DFT results

* anatase titanium(IV) oxide [I4₁/amd], interstitial Ag diffusion, path: the lowest for long-range travel, charge +2: r²SCAN (remark: not checked against measurements) migration barrier E_m 1.00 eV, pressure derivative of the migration barrier, dE_m/dP 4.5 Å³
* Ta₂N (tantalum heminitride) [P3̄1m], vacancy-assisted Cr migration, substitutional on the Ta site, paired with V_Ta: r²SCAN (remark: not checked against measurements; activation energies built on it missed their lab check) in-plane migration barrier, (001) plane 3.24 eV, upper bound on the migration barrier for three-dimensional diffusion 3.88 eV, highest saddle-point energy for solute jumps, relative to the most stable solute–vacancy pair 2.63 eV
* Nb (columbium) [Im3̄m], vacancy-assisted Cd migration, substitutional on the Nb site, paired with V_Nb: RPBE on r2SCAN geometries (remark: not checked against measurements) activation energy for migration in three dimensions 0.65 eV, highest saddle-point energy for solute jumps, relative to the most stable solute–vacancy pair 0.57 eV, E_b(solute–vacancy), with E_b > 0 for attraction 0.23 eV
* diffusion of the pair of substitutional Mg and a vacancy on Ni sites in bulk CsCl-type NiAl: GGA-PBEsol (remark: not checked against measurements) migration activation energy 2.68 eV